First-principles data

[r2SCAN] a-Ga-Zn-O (Ga:Zn = 1:1) containing an H_i defect, q = -1, hydroxyl site: O coordinated by Zn (1.96 Å), Zn (2.08 Å), next O 2.04 Å away from H (remark: a learned potential made the glass; this method's wavenumbers just missed their lab check): O-H stretching vibration wavenumber without anharmonic correction = 3629 cm⁻¹, O–H bond length = 0.970 angstrom, H Bader charge = 0.60 e
[r2SCAN] H interstitial defect in amorphous InGaZnO4, cooling rate = 3 K/ps, charge state +1, OH group bound to Ga (1.95 Å) and In (2.14 Å) through O, H···O distance to the next O 1.85 Å (remark: a learned potential made the glass; this method's wavenumbers just missed their lab check): O-H stretching vibration wavenumber without anharmonic correction = 3403 cm⁻¹, O–H bond length = 0.982 angstrom, H Bader charge = 0.61 e